Simulation summary

Task: estimate the r²SCAN+rVV10//rev-vdW-DF2 result for the reaction Ir(MeCp)(cod)* → Ir(cyclo[C(CH2)CHCHCHCH])(cod)* + H* on Ir(111) precovered with 5.0 O per nm² (1.61 nm² cell, cod: 1,5-cyclooctadiene) (remark: the same calculation in rev-vdW-DF2 missed its lab check on clean surfaces' barriers; any barrier to entering the layer is left out).
Answer: transition-state energy referenced to the vapor-phase reactant -1.29 eV

Task: estimate the r²SCAN+rVV10//rev-vdW-DF2 result for the conversion of adsorbed Ru(acac)3 into adsorbed Ru(acac)2 plus adsorbed acac on Ru(0001) covered beforehand with 5.7 CO per nm² (1.59 nm² cell, acac: acetylacetonate) (remark: the same calculation in rev-vdW-DF2 missed its lab check on clean surfaces' barriers; the path may rise further; any barrier to entering the layer is left out; only an estimate, as no saddle converged).
Answer: transition-state energy referenced to the vapor-phase reactant -2.66 eV

Q: What does r²SCAN+rVV10//rev-vdW-DF2 give for the reaction HCOOH* → CHOH* + O* on Mo(321) precovered with 6.3 Br per nm² (1.11 nm² cell) (remark: the same calculation in rev-vdW-DF2 missed its lab check on clean surfaces' barriers; any barrier to entering the layer is left out)?
A: The transition-state energy referenced to the vapor-phase reactant is -0.80 eV.

Task: estimate the optB88-vdW//rev-vdW-DF2 result for the reaction Ti(N(CH3)2)3(Cp)* → Ti(CH3NCH2)(N(CH3)2)2(Cp)* + H* on Si-terminated C54-TiSi2(111) precovered with 8.8 Cl per nm² (surface cell area 1.82 nm²) (remark: the same calculation in rev-vdW-DF2 missed its lab check on clean surfaces' barriers; the surface itself rearranges; counts from the reactant's rearranged layer; may include a further rebuilding of the surface; any barrier to entering the layer is left out; only an estimate, as no saddle converged).
Answer: transition-state energy referenced to the vapor-phase reactant -0.67 eV

Task: estimate the r²SCAN+rVV10//rev-vdW-DF2 result for the conversion of adsorbed N2H4 to adsorbed NH2NH plus adsorbed hydrogen on Rh(211) covered beforehand by 1.7 hfac per nm² (1.78 nm² cell, hfac: hexafluoroacetylacetonate) (remark: the same calculation in rev-vdW-DF2 missed its lab check on clean surfaces' barriers; the layer has a lower arrangement that the search missed; the barrier may be too high, as the path starts above the reactants' lowest state; the layer rearranges into a higher form than its reference, and a lower one may exist; the search may have missed a lower arrangement of the layer; any barrier to entering the layer is left out; the slab's lower magnetic state isn't used).
Answer: transition-state energy referenced to the vapor-phase reactant -1.21 eV